Simulation summary

compound  case  method  remark  ⁶⁷Zn quadrupolar coupling constant C_Q [MHz]
InGaZnO4 (amorphous, low density, 5.53 g/cm³)  Zn atom (bonded to 4 O at 1.89 to 2.10 Å), defect-free, melt-quenched sample 7  LAK on r2SCAN geometries  such values missed their lab check; a learned potential made the glass  -19.5